| Compound | System | Method | Remark | Result |
|---|---|---|---|---|
| underdense amorphous InGaZnO4 of density 4.75 g/cm³ | In atom (with a share of the trapped electrons; neighbours O at 2.09, 2.13, 2.22 and 2.23 Å; nearest metal In at 2.72 Å; 3.64 Å from the defect) at interstitial H (charge -1; as a hydroxyl; nearest metals Ga at 2.4 Å, Zn at 2.6 Å, In at 2.8 Å, Zn at 3.3 Å and Zn at 3.4 Å) | r²SCAN | such values missed their lab check, which had only other elements; a learned potential made the glass; metals trap two of the electrons, and in HSE06 such forms are almost never as stable as charge +1; includes a lasting rearrangement of the glass; the sign means little, as η is near 1 | ¹¹⁵In NMR quadrupolar coupling parameter C_Q 262 MHz; EFG asymmetry parameter η 0.99 |
| amorphous InGaZnO_x (In/Ga/Zn molar ratio 5/1/3) | In atom (with a share of the trapped electrons; neighbours O at 2.17, 2.23, 2.24 and 2.25 Å; nearest metal Zn at 2.64 Å; 3.34 Å from the defect) at interstitial H (charge -1; as a hydroxyl; nearest metals Zn at 2.4 Å, Zn at 2.5 Å, In at 2.5 Å, In at 2.9 Å and In at 3.3 Å) | HSE06 on r²SCAN geometries | such values missed their lab check, which had only other elements; a learned potential made the glass; it may ionize in a larger cell; metals trap two of the electrons, and in HSE06 such forms are almost never as stable as charge +1; includes a lasting rearrangement of the glass | ¹¹⁵In NMR quadrupolar coupling parameter C_Q 160 MHz; EFG asymmetry parameter η 0.63 |
| amorphous indium-zinc oxide (2:1 In:Zn) | In atom (bonded to 6 O at 2.12 to 2.39 Å), melt-quench model no. 2, without defects | r²SCAN with semicore states | such values missed their lab check, which had only other elements; a learned potential made the glass | ¹¹⁵In NMR quadrupolar coupling parameter C_Q 234 MHz |
| amorphous indium-gallium oxide (3:1 In:Ga) | In atom (bonded to 5 O at 2.04 to 2.25 Å) (the lower in coupling of 2 such), melt-quench model no. 1, without defects | LAK on r²SCAN geometries | such values missed their lab check, which had only other elements; a learned potential made the glass; the sign means little, as η is near 1 | ¹¹⁵In NMR quadrupolar coupling parameter C_Q 220 MHz |
| amorphous InGaZnO_x (In/Ga/Zn molar ratio 1/2/1) | In atom (bonded to 5 O; 3.90 Å from the defect) at an O vacancy holding one H (charge +1; as H on metal; the missing O was bonded to 3 In and 1 Ga; nearest metals In at 1.9 Å, In at 2.5 Å, In at 2.6 Å, Ga at 2.7 Å and Zn at 3.0 Å) | LAK on r²SCAN geometries | such values missed their lab check, which had only other elements; a learned potential made the glass; includes a lasting rearrangement of the glass | ¹¹⁵In NMR quadrupolar coupling parameter C_Q -212 MHz |
| amorphous InGaZnO_x (In/Ga/Zn molar ratio 2/1/3) | In atom (bonded to 5 O; 3.95 Å from the defect) at an O vacancy (charge +2; the missing O was bonded to 1 In, 1 Ga and 2 Zn; nearest metals Zn at 1.8 Å, In at 2.1 Å, Zn at 2.5 Å, Ga at 2.7 Å and Zn at 3.1 Å) | r²SCAN | such values missed their lab check, which had only other elements; a learned potential made the glass; includes a lasting rearrangement of the glass | ¹¹⁵In NMR quadrupolar coupling parameter C_Q -107 MHz; EFG asymmetry parameter η 0.72 |
| amorphous InGaZnO_x (In/Ga/Zn molar ratio 10/1/1) | In atom (bonded to 5 O at 2.08 to 2.25 Å), melt-quench model no. 1, without defects | HSE06 on r²SCAN geometries | such values missed their lab check, which had only other elements; a learned potential made the glass | ¹¹⁵In NMR quadrupolar coupling parameter C_Q 242 MHz |
| amorphous In-Ga-Zn oxide (In:Ga:Zn = 4:1:1) | In atom (bonded to 5 O; 3.70 Å from the defect) at interstitial H (charge -1; as a hydroxyl; nearest metals Ga at 2.5 Å, Zn at 2.7 Å, In at 2.7 Å, Zn at 3.1 Å and In at 3.2 Å) | HSE06 on r²SCAN geometries | such values missed their lab check, which had only other elements; a learned potential made the glass; it may ionize in a larger cell; metals trap two of the electrons, and in HSE06 such forms are almost never as stable as charge +1 | ¹¹⁵In NMR quadrupolar coupling parameter C_Q 88 MHz |
| amorphous InGaZnO_x (In/Ga/Zn molar ratio 2/2/1) | In atom (bonded to 6 O; to 5 O without the defect; 2.94 Å from the defect) at interstitial H (charge -1; as a hydroxyl; nearest metals In at 2.6 Å, Ga at 2.7 Å, In at 2.8 Å, In at 2.9 Å and In at 2.9 Å) | LAK on r²SCAN geometries | such values missed their lab check, which had only other elements; a learned potential made the glass; the structure isn't a minimum in HSE06; metals trap two of the electrons, and in HSE06 such forms are almost never as stable as charge +1; includes a lasting rearrangement of the glass; the sign means little, as η is near 1 | ¹¹⁵In NMR quadrupolar coupling parameter C_Q 178 MHz |
| amorphous In-Ga-Zn oxide (In:Ga:Zn = 3:1:2) | In atom (bonded to 5 O; to 6 O without the defect; 2.19 Å from the defect) at an O vacancy (charge +2; the missing O was bonded to 2 In and 2 Zn; nearest metals Zn at 1.9 Å, In at 2.2 Å, In at 2.3 Å, Zn at 2.5 Å and In at 3.6 Å) | HSE06 on r²SCAN geometries | such values missed their lab check, which had only other elements; a learned potential made the glass; the sign means little, as η is near 1 | ¹¹⁵In NMR quadrupolar coupling parameter C_Q -332 MHz |
| amorphous InGaZnO_x (In/Ga/Zn molar ratio 2/1/2) | In atom (bonded to 6 O; 2.74 Å from the defect) at interstitial H (charge -1; as a hydroxyl; nearest metals In at 2.6 Å, Zn at 2.7 Å, In at 2.7 Å, In at 2.7 Å and In at 2.8 Å) | LAK on r²SCAN geometries | such values missed their lab check, which had only other elements; a learned potential made the glass; it may ionize in a larger cell; metals trap two of the electrons, and in HSE06 such forms are almost never as stable as charge +1; includes a lasting rearrangement of the glass | ¹¹⁵In NMR quadrupolar coupling parameter C_Q -190 MHz |
| amorphous InGaZnO_x (In/Ga/Zn molar ratio 5/1/6) | In atom (bonded to 5 O; to 4 O without the defect; 3.18 Å from the defect) at an O vacancy (charge +2; the missing O was bonded to 1 In and 3 Zn; nearest metals Zn at 1.8 Å, Zn at 2.4 Å, Zn at 2.5 Å, Zn at 2.9 Å and In at 3.2 Å) | HSE06 on r²SCAN geometries | such values missed their lab check, which had only other elements; a learned potential made the glass | ¹¹⁵In NMR quadrupolar coupling parameter C_Q -190 MHz |
| amorphous indium-zinc oxide (1:3 In:Zn) | In atom (bonded to 4 O; to 6 O without the defect; 2.65 Å from the defect) at an O vacancy (charge +2; the missing O was bonded to 2 In and 2 Zn; nearest metals In at 2.1 Å, Zn at 2.6 Å, Zn at 2.6 Å, In at 2.7 Å and Zn at 3.2 Å) | r²SCAN | such values missed their lab check, which had only other elements; a learned potential made the glass; includes a lasting rearrangement of the glass | ¹¹⁵In NMR quadrupolar coupling parameter C_Q 134 MHz; EFG asymmetry parameter η 0.27 |
| amorphous In-Zn oxide (In:Zn = 1:1) | In atom (bonded to 6 O at 2.11 to 2.23 Å), defect-free, quenched sample 3 | HSE06 on r²SCAN geometries | such values missed their lab check, which had only other elements; a learned potential made the glass; the sign means little, as η is near 1 | ¹¹⁵In NMR quadrupolar coupling parameter C_Q -127 MHz |
| amorphous In-Ga-Zn oxide (In:Ga:Zn = 2:1:1) | In atom (bonded to 6 O; to 5 O without the defect; 3.79 Å from the defect) at an O vacancy (charge +2; the missing O was bonded to 2 In and 1 Ga; nearest metals In at 2.3 Å, Ga at 2.4 Å, In at 2.4 Å, In at 2.7 Å and Ga at 3.5 Å) | HSE06 on r²SCAN geometries | such values missed their lab check, which had only other elements; a learned potential made the glass; includes a lasting rearrangement of the glass | ¹¹⁵In NMR quadrupolar coupling parameter C_Q 190 MHz |
| amorphous In-Ga-Zn oxide (In:Ga:Zn = 3:1:1) | In atom (bonded to 6 O; to 5 O without the defect; 3.85 Å from the defect) at interstitial H (charge -1; as H on metal; nearest metals Zn at 1.7 Å, In at 1.9 Å, In at 3.0 Å, In at 3.3 Å and Ga at 3.4 Å) | r²SCAN | such values missed their lab check, which had only other elements; a learned potential made the glass; usually not the lowest form at this charge | ¹¹⁵In NMR quadrupolar coupling parameter C_Q 231 MHz; EFG asymmetry parameter η 0.65 |